formula	symmetry	functional	result	experiment
CuAlTe2	Cmmm	hybrid DFT (HSE06)	calculated VBM–CBM gap 1.64 eV	CuAlTe2 (chalcopyrite, I-42d): band gap = 2.06 eV (300 K)
WReSiB	Pmmm	DFT (r2SCAN)	density 14.28 g/cm3; signed distance to the hull of all other phases (positive above) 63 meV atom⁻¹; atomisation energy per atom 6.90 eV atom⁻¹; N(EF) 0.43 per eV per atom	-
AcOBr	P4/nmm	DFT (r2SCAN)	calculated VBM–CBM gap 4.73 eV	-
WC electrode on a bilayer dielectric of 2.3-nm-thick HfO2 and 0.7-nm-thick SiO2 with 3 nitrogen atom(s) in the oxygen plane	-	PBEsol interface line-up with HSE06 oxide band edges	effective work function of the gate electrode (Φm,eff) 4.33 eV	-